DFT results

Formula & Symmetry & System & Method & Result \\
\hline
orthorhombic palladium monosilicide & - & (0 1 1) slab & r2SCAN & workfunction 4.8 eV \\
Ba2Pd7 & R-3m, No. 166 & - & anisotropic Eliashberg theory in r2SCAN & anisotropic Eliashberg T_c (r2SCAN, with any spin-orbit correction) 0.1 K \\